Calculated properties

We ran r²SCAN ΔSCF on r²SCAN+rVV10 geometries on an I atom (bonded to Si, and to Ga of the surface; one of 2 alike) of intact adsorbed SiH2I2 on bare (10-10) face of GaN (1.01 nm⁻² coverage) (remark: its lab check passed, but had no case like this; at best metastable, as a reacted form is lower) and found that its I 3d5/2 BE (vs. E_vac of the adsorbate-free surface, one-point calibration to experiment) is 626.43 eV.

When an I atom (bonded to In of the surface) of reacted SiH2I2 (split into H2ISi (on As) and I (on In)) on bare (110) face of In0.5Ga0.5As (0.69 nm⁻² coverage) is calculated with PBEsol ΔSCF on r²SCAN+rVV10 geometries (remark: its lab check passed, but had no case like this; the alloy is an ordered stand-in; other products may be lower), the I 3d5/2 BE (vs. E_vac of the adsorbate-free surface, one-point calibration to experiment) is 623.78 eV.

When an I atom (in HISi; bonded to Si) of reacted SiH2I2 (split into H3IO2Si (with H2O2 from the slab, with no bond to the surface), H (on Ge) and I (on Ge)) on Ge(100)-(2×1) slab with one OH at the same end of every dimer in a row and one H at the opposite end (0.78 nm⁻² coverage) is calculated with r²SCAN ΔSCF on r²SCAN+rVV10 geometries (remark: its lab check passed, but had no case like this; other products may be lower), the I 3d5/2 BE (vs. E_vac of the adsorbate-free surface, one-point calibration to experiment) is 624.86 eV.